First-principles data

B1 cadmium(II) selenide, start: HSE06 by G0W0 from HSE06 -> minimum direct gap minus fundamental gap (G0W0 on HSE06) 1.39 eV